GGA-PBEsol gives CrIrCo2 (Cmcm) a density of states within about 0.2 eV of the Fermi level of 0.994 states/eV per atom, a spin polarisation near the Fermi level of 5.42 %, a shear modulus (Hill average) of 157.3 GPa, a Young's modulus (Hill average) of 400.8 GPa, a largest spin moment on one atom of 0.426 μB and a Poisson's ratio (Hill average) of 0.274.
r2SCAN+SOC predicts that the (110) surface of HfCu4Zn4 (I4/mmm) (11.9 Å film) (remark: doubtful: it includes the strain energy of another functional's geometry) has a surface energy of 1.31 J/m2.
GGA-PBEsol gives the Ru3Ni (11-20) surface (P-6m2) (5.3-Å-thick slab) a magnetic moment of 0.20 μB/atom.
Experimentally, Mo2C (phase not stated) has a formation enthalpy of -45.56 kJ/mol (298 K). optB88-vdW gives Mo2C (Pnnm) (remark: doubtful: it includes the strain energy of another functional's geometry) a formation energy of -0.16 eV/atom.
r2SCAN+rVV10 predicts that the (0001) surface of Fe6Ga (R-3m) (17.1 Å film) has a work function of 3.84 eV.
rVV10 predicts that a two-dimensional structure of Pt3SeS5 (Cm) (1 ML) (remark: doubtful) has an electron effective mass of 0.39 m_e.
HSE predicts that Ti2PtNiAl2 (P-6m2) has a density of states within about 0.4 eV of the Fermi level of 0.558 states/eV per atom.
HSE predicts that MgCo4Ge6 (I-42m) has a calculated band gap of 0.00 eV.